Calculated properties

In the lab, unstrained CdS (hexagonal, P63mc) shows a static permittivity of 8.9 (single crystal). With PBEsol, we obtain for greenockite (cadmium sulfide) (uniaxial strain ε = -2.4% along [11-20]) (remark: doubtful) a total (electronic + ionic) dielectric constant of 9.6.
With PBEsol, we obtain for trigonal ordered Sc<sub>0.5</sub>Al<sub>0.5</sub>N [No. 156] a total (electronic + ionic) dielectric constant of 11.7.
With PBEsol, we obtain for orthorhombic ordered Sn<sub>0.5</sub>Si<sub>0.5</sub>O<sub>2</sub> [No. 65] a total (electronic + ionic) dielectric constant of 12.9.
With LDA, we obtain for orthorhombic ordered Ga<sub>0.2</sub>Al<sub>0.8</sub>P [No. 44] a total (electronic + ionic) dielectric constant of 10.9.